Simulation summary

Si dangling bond back-bonded to two O atoms and one Si atom near the SiO2/Si0.75Ge0.25(110) interface (Si0.75Ge0.25 strained to Si), 1.4 Å into the amorphous SiO2 from interface 1, total charge 0, reaction: Si• + H2S → Si-SH + H | RPBE (remark: one path at one site in one model; the bonds that change differ from those named; the released atom ends up bonded, not free; may include a change elsewhere in the stack; not checked against measurements) | IS energy referenced to the separated reactants, neutral dangling bond and gas-phase H2S 1.58 eV | ΔETS vs. DB⁰ + H2S(g) 1.72 eV | final-state energy on the reaction path, measured from the unreacted neutral dangling bond and isolated H2S 0.30 eV